First-principles data

ordered Sr0.5Ca0.5Pd2In [P-6m2], neutral Sr vacancy defect, 32-atom simulation cell | r²SCAN+SOC | density of states within about 0.4 eV of the Fermi level: 0.434 states/eV per atom
Pd7Cu [Fm-3m], neutral Cu vacancy, 32-atom cell | optB88-vdW (remark: doubtful) | density of states within about 0.4 eV of the Fermi level: 1.405 states/eV per atom
ordered Mg2In2.5Ga0.5 [P-1] | HSE06 | density of states within about 0.4 eV of the Fermi level: 0.345 states/eV per atom
Ba4N2F [R-3m], As substituting for N, 1 in 8 | r2SCAN | density of states within about 0.4 eV of the Fermi level: 0.260 states/eV per atom
Pd7InSb2As2 [C2/m], neutral native Sb interstitial, 48-atom simulation cell | HSE06 | density of states within about 0.4 eV of the Fermi level: 0.274 states/eV per atom
CaNi4Ge6 [I-42m] | r2SCAN | density of states within about 0.4 eV of the Fermi level: 0.417 states/eV per atom
MnGaAl [Amm2] | HSEsol | density of states within about 0.4 eV of the Fermi level: 0.313 states/eV per atom | spin polarisation near the Fermi level: -15.17 % | largest spin moment on one atom: 3.132 μB
Ag2NiO2 [R-3m], N replacing O, x_N = 12.5% | r2SCAN | density of states within about 0.4 eV of the Fermi level: 0.293 states/eV per atom | spin polarisation near the Fermi level: 63.91 % | largest spin moment on one atom: 1.137 μB
CaZn4Si3 [P4/mmm], As replacing Si (5-fold site), x_As = 16.7% | SCAN+rVV10 | density of states within about 0.4 eV of the Fermi level: 0.197 states/eV per atom
Ti3VB4 [Cm] | r2SCAN | density of states within about 0.4 eV of the Fermi level: 0.446 states/eV per atom | energy of mixing from VB and TiB in the Cmcm structure: 9.055 meV/atom
Ti2SiSb3 [P-4m2], Cd replacing Sb (9-fold site), 1 of 12 replaced | r2SCAN (remark: doubtful: the average over energy may be far from the value at the Fermi level itself, and can even change the other way) | density of states within about 0.4 eV of the Fermi level: 0.434 states/eV per atom
Fe7B3 [P63mc], neutral Fe vacancy defect (site 1 of 3), 40-atom simulation cell | r2SCAN | density of states within about 0.4 eV of the Fermi level: 0.490 states/eV per atom | spin polarisation near the Fermi level: -32.77 % | net spin moment of the cell: 61.6 μB | largest spin moment on one atom: 2.614 μB
A15-type V3Ge, Nb replacing Ge, 1 of 8 replaced | r²SCAN+SOC | density of states within about 0.4 eV of the Fermi level: 1.061 states/eV per atom
Zr3CoNiSi3 [Amm2], Fe replacing Ni, 1 of 6 replaced | r2SCAN | density of states within about 0.4 eV of the Fermi level: 0.677 states/eV per atom
Hf8C5N3 [R-3m], neutral N vacancy defect, 32-atom simulation cell | HISS | density of states within about 0.4 eV of the Fermi level: 0.172 states/eV per atom
HfZrCGe [P-6m2], neutral Zr-on-Hf antisite, 32-atom cell | vdW-DF3-opt1 | density of states within about 0.4 eV of the Fermi level: 0.373 states/eV per atom
Y2CrFe [R3m], vanadium replacing Cr, 1 of 7 replaced | r2SCAN | density of states within about 0.4 eV of the Fermi level: 1.094 states/eV per atom
ZrIn2Ga [P4/mmm] | AM05 | density of states within about 0.4 eV of the Fermi level: 0.435 states/eV per atom
MnNi3Zn2 [P4/mmm], In substituting for Zn, 1 in 8 | BEEF-vdW | density of states within about 0.4 eV of the Fermi level: 0.557 states/eV per atom | spin polarisation near the Fermi level: -15.03 % | net spin moment of the cell: 17.88 μB | largest spin moment on one atom: 3.507 μB
TaWMoSe6 [Cm], neutral Se vacancy defect (site 1 of 6), 27-atom simulation cell | r2SCAN | density of states within about 0.4 eV of the Fermi level: 0.382 states/eV per atom
Mg4Au3Ge [P4/mmm], neutral Ge on the Mg site (next to 8 Au and 6 Mg), 32-atom simulation cell | PBEsol (remark: doubtful) | density of states within about 0.4 eV of the Fermi level: 0.281 states/eV per atom
Ta5Si3 [Fmmm], Fe replacing Si (10-fold site), 1 of 12 replaced | PBEsol | density of states within about 0.4 eV of the Fermi level: 0.420 states/eV per atom | spin polarisation near the Fermi level: -10.46 % | net spin moment of the cell: 2.044 μB | largest spin moment on one atom: 1.631 μB
La4O [R-3m], Y replacing La (12-fold site), 1 of 28 replaced | PBEsol | density of states within about 0.4 eV of the Fermi level: 1.069 states/eV per atom
RhGe4 [P3121], Al replacing Ge (site 1 of 3), 1 of 24 replaced | HSE12s | density of states within about 0.4 eV of the Fermi level: 0.209 states/eV per atom
Ba6PN2 [P-1], neutral O interstitial defect, 36-atom simulation cell | HSE12s | density of states within about 0.4 eV of the Fermi level: 0.356 states/eV per atom
Ca2Mg3Ga [R-3m], Zn replacing Ga, 1 of 4 replaced | HSE06 | density of states within about 0.4 eV of the Fermi level: 0.496 states/eV per atom
Pd3Sn2S2 [I213] | HSE12s | density of states within about 0.4 eV of the Fermi level: 0.272 states/eV per atom
ordered Mg0.8Zn0.2Y [P4/mmm] | r²SCAN+SOC | density of states within about 0.4 eV of the Fermi level: 0.939 states/eV per atom
LaZrNi4Ga2 [P-6m2], Fe replacing Ni (10-fold site), x_Fe = 25% | HSEsol | density of states within about 0.4 eV of the Fermi level: 0.418 states/eV per atom | spin polarisation near the Fermi level: 13.13 % | net spin moment of the cell: 3.743 μB | largest spin moment on one atom: 3.248 μB
Sn6GeSi5 [Pm], Ga replacing Si (site 3 of 5), 1 of 10 replaced | SG4 | density of states within about 0.4 eV of the Fermi level: 0.166 states/eV per atom
Ca2RuIr3Si4 [P-4m2], Sr replacing Ca, 1 of 8 replaced | HSE06 | density of states within about 0.4 eV of the Fermi level: 0.336 states/eV per atom
CaLaPd5P2 [P4/mmm], Zr replacing La, 1 of 4 replaced | r2SCAN | density of states within about 0.4 eV of the Fermi level: 0.274 states/eV per atom